Simulation summary

Q: What does r²SCAN+D3(BJ) give for ordered In<sub>0.5</sub>Al<sub>0.5</sub>S<sub>0.25</sub>Te<sub>0.75</sub> (P3m1)?
A: The ρ<sub>calc</sub> is 4.657 g cm⁻³, the average distance from each atom to its closest neighbor is 2.649 Å, the a is 4.086 Å, the unit cell dimension c is 17.22 Å and the mean distance d<sub>avg</sub> of the 4 nearest atoms from the Al site is 2.644 Å.

Q: What does SCAN+rVV10 give for Nb<sub>3</sub>Si<sub>5</sub>C<sub>8</sub> (P3m1) (+2.4% [1-100] uniaxial strain)?
A: The density of states within about 0.4 eV of the Fermi energy is 0.313 states/eV per atom.

Task: estimate the PBEsol+SOC result for Cs<sub>2</sub>MoF<sub>6</sub> (P-3m1).
Answer: net magnetic moment μ 0.2 μB per atom

Task: estimate the DFT-PBEsol result for CoPdZnO4 (Imma).
Answer: a 5.755 Å, lattice constant b 5.813 Å, unit cell dimension c 8.700 Å, ρ<sub>calc</sub> 6.726 g cm⁻³ and average distance from each atom to its closest neighbor 1.931 Å

Q: What does MS-PBEl give for RaBi<sub>2</sub>O<sub>6</sub> (P-31m)?
A: The E<sub>f</sub> is -1.3 eV atom⁻¹.

Q: What does DFT (LDA) give for NpSn3 (P4/mmm)?
A: The density of states within about 0.4 eV of the Fermi energy is 1.806 states/eV per atom and the largest atomic spin magnetic moment is 3.597 Bohr magnetons.
Measurements on NpSn3 (AuCu3 type, Pm-3m) find an ordered moment of 0.29 μB (for Np, from Mössbauer effect, not neutrons).

Task: estimate the DFT (r2SCAN) result for YPd2Bi (P4/mmm) (P4/mmm order with 33% unlike pairs) (remark: doubtful).
Answer: density of states within about 0.4 eV of the Fermi energy 0.497 states/eV per atom

Q: What does PET-OMat-S (machine-learned potential) give for LiPt3 (Pm-3m) (on the lattice of ErPt3)?
A: The polycrystalline P-wave velocity is 2.607 km/s, the transverse elastic wave velocity in the polycrystal is 1.400 km/s and the Debye temperature derived from elastic moduli is 180.3 K.